Task: estimate the TASK result for Zn on In's site with added H near the interface of amorphous Al2O3 on bixbyite In2O3(001) (3.9 Å into the bixbyite In2O3 from interface 1) (remark: one site in one model; one charge is only metastable; the same calculation in HSE06 missed its lab check).
Answer: (+2/+1) charge-transition level measured from the valence-band top of bixbyite In$_2$O$_3$ -0.31 eV, (+2/0) charge-transition level measured from the valence-band top of bixbyite In$_2$O$_3$ -0.42 eV and (+1/0) charge-transition level measured from the valence-band top of bixbyite In$_2$O$_3$ -0.53 eV